[PBEsol] AlGa2In2Sb5 (space group I-4m2): calculated gap between the highest occupied and lowest unoccupied levels = 0.024 eV
[HSE06+D3(BJ)] laitakarite (Bi4Se3) (space group R-3m), Be substituting for Bi (3-fold site), 1 in 16: calculated gap between the highest occupied and lowest unoccupied levels = 0.000 eV
[PBEsol] chalcopyrite AgInSe2 (space group I-42d), Si(Ag) defect, 1 of 10 replaced: calculated gap between the highest occupied and lowest unoccupied levels = 0.000 eV
[r²SCAN] CrKO8S2 (space group P-3), N(O) defect (4-fold site), 1 of 24 replaced: calculated gap between the highest occupied and lowest unoccupied levels = 0.000 eV
[PBEsol] ordered WS0.25Te1.75 (space group P3m1), As(Te) defect (site 1 of 7), 1 of 28 replaced: calculated gap between the highest occupied and lowest unoccupied levels = 0.000 eV
[r²SCAN] Ga5AlPSb5 (space group P1), As substituting for Sb (site 5 of 5), 1 in 10: calculated gap between the highest occupied and lowest unoccupied levels = 0.120 eV
[rMS-RPBEl] InTe-I, Si(In) defect (4-fold site), dopant: Si, 6.25%: calculated gap between the highest occupied and lowest unoccupied levels = 0.000 eV
[HSE12s] As4Ga7P3 (space group R3m), Vac(As)⁰ defect (site 2 of 4), 42-atom supercell: calculated gap between the highest occupied and lowest unoccupied levels = 0.000 eV
[WC] CdHg2S3 (space group Cc): calculated gap between the highest occupied and lowest unoccupied levels = 0.069 eV
[HSE06] BaBiLaNiO6 (space group Cm), Vac(Ba)⁰ defect, 40-atom supercell: calculated gap between the highest occupied and lowest unoccupied levels = 0.000 eV
[HSE06] Al6GaN3P4 (space group R3m), Vac(Al)⁰ defect (site 5 of 6), 42-atom supercell: calculated gap between the highest occupied and lowest unoccupied levels = 0.000 eV, largest on-site spin moment = 0.190 μ_B
[r²SCAN] ordered Ga0.5Al0.5Sb (space group Pca21), Sn(Ga) defect, 1 of 8 replaced: calculated gap between the highest occupied and lowest unoccupied levels = 0.000 eV
[LDA] Pb6S5 (space group C2/m), Ga(Pb) defect (site 2 of 2), 1 of 18 replaced: calculated gap between the highest occupied and lowest unoccupied levels = 0.000 eV
[HSE06] AsBiK4Na2 (space group P-6m2), Sn(Bi) defect, 1 of 4 replaced (remark: doubtful: the moment doesn't fit the electron count, so bands are partly filled on this k-mesh): calculated gap between the highest occupied and lowest unoccupied levels = 0.000 eV, net μ_spin per cell = 1.25 μ_B, largest on-site spin moment = 0.358 μ_B
[LDA] vysotskite (PdS), Hf(Pd) defect (site 3 of 3), 1 of 16 replaced: calculated gap between the highest occupied and lowest unoccupied levels = 0.000 eV
[DD-RSH-CAM] O2Ti-II (space group Pbcn), As(O) defect, 1 of 32 replaced: calculated gap between the highest occupied and lowest unoccupied levels = 2.004 eV, net μ_spin per cell = 1 μ_B, largest on-site spin moment = 0.598 μ_B